DFT results

Compound, Space group, System, Functional, Remark, Change of the net moment by a vacancy [μB]
Ba₂Pt₂In, C2/c, neutral barium-site vacancy (V(Ba)), r2SCAN, -, 0.00
CdZn4Se5, I-4, neutral Cd vacancy, r2SCAN+rVV10, -, 0.00
kyawthuite (bismuth antimonate), C2/c, neutral oxygen-site vacancy (V(O)), r2SCAN, -, 0.00
Ga₂Al₄O₉, P3̄c1, neutral oxygen-site vacancy (V(O)), HSE06, -, 0.00
ZnIn2Te4, I-4, neutral Te vacancy, r2SCAN+rVV10, -, 0.00
orthorhombic magnesium silicon nitride, -, neutral magnesium-site vacancy (V(Mg)), r2SCAN, -, 2
ScZr₄N₄, C2/m, neutral nitrogen-site vacancy (V(N)), r2SCAN, -, 0.00
TlAgPbAs₂S₅, P1̄, neutral sulfur-site vacancy (V(S)), r2SCAN, -, 0.00
Y₂AlTe, R3̄m, neutral aluminum-site vacancy (V(Al)), r2SCAN, -, 0.00
CsSmO₂, P6₃/mmc, neutral oxygen-site vacancy (V(O)), r2SCAN, 4f moments left out, 0.74
Cu₃Ir₃S₈, R3̄m, neutral sulfur-site vacancy (V(S)), r2SCAN, -, 0.00
Rb₃CuO₂, P2₁/c, neutral oxygen-site vacancy (V(O)), r2SCAN, -, 0.00
Zr6O2N, Pnnm, neutral N vacancy, r2SCAN, -, 0.00
Ni₆GeO₈, Fm3̄m, neutral oxygen-site vacancy (V(O)), r2SCAN+U, -, 0.00
KLaCr₂O₈, P2₁/c, neutral oxygen-site vacancy (V(O)), r2SCAN+U, -, 2
PbSc₂S₄, Pnma, neutral sulfur-site vacancy (V(S)), r2SCAN, -, 0.00